Crystal; Symmetry; Case; Method; Remark; Result
OH-terminated α-cristobalite SiO2(101) with 4.9 single Si-OH groups per nm²; -; band of the O-H stretch of hydrogen-bonded OH bonded to Si (2 modes per cell) at the reacting site before the step Hf-O-H* + HfCl4 → Hf-O-HfCl3* + HCl (earlier: HfCl4 binds at O-H and loses Cl as HCl, then H2O replaces the grafted group's Cl with OH, releasing HCl (three times)), 1.6 nm² cell; rev-vdW-DF2; such values missed their lab check in r2SCAN+rVV10; harmonic wavenumber (intensity-weighted mean) 3206 cm-1
diamond cubic Si; Fd-3m; Ge on Si's site next to interstitial C, charge 0, Cs symmetry, local vibrational mode: the highest of 2; PBEsol at r2SCAN's lattice; -; harmonic wavenumber (64-site cell, one k-point) 969 cm-1
beta-Si3N4; -; C–O defect pair (CSi–ON), charge +1, Cs symmetry, local vibrational mode: the 3rd highest of 3, in a phonon gap; RPBE at r2SCAN's lattice; "its lab check passed, but had no case like this; may lie within the host's longitudinal optical band"; harmonic wavenumber 742 cm-1
monoclinic HfO2; #14; vacancy–H defect pair (V_Hf–H_i), charge -3, C1 symmetry, local vibrational mode: the highest of 2, mainly a stretch of O-H; RPBE at r2SCAN's lattice; rough, as the stretch pulls hard on its neighbours; harmonic wavenumber 3084 cm-1